Compound & Symmetry & expt. & Theory & Result \\
\hline
alpha-S & - & band gap 2.65 eV (298 K) & r2SCAN & r2SCAN gap without the coupling 2.24 eV \\
tetragonal CaMg4 & No. 87 & - & r2SCAN & interband ε2 (3 eV) 4.2; interband ε2 (5 eV) 1.3 \\
orthorhombic BaNiZn3 & No. 63 & - & r2SCAN & plasma frequency 3.55 eV; rms Fermi velocity 4.97 ×10⁵ m/s; resistivity times mean free path 20.5 ×10⁻¹⁶ Ω m²; lowest plasma frequency 2.89 eV; highest plasma frequency 4.06 eV; resistivity times mean free path along best axis 16.0 ×10⁻¹⁶ Ω m² \\
Ni12GaSn3 & P4/mmm & - & r2SCAN & states at Fermi level with spin-orbit coupling 0.50 per eV per atom \\